First-principles data

Compound	Symmetry	Functional	Mean atoms-in-molecules (AIM) basin volume for Ti [Å3]	Mean atoms-in-molecules (AIM) basin volume for W [Å3]	Mean atoms-in-molecules (AIM) basin volume for Ga [Å3]
Ti8WGa2	C2/m	r2SCAN meta-GGA	13.7	27.4	22.4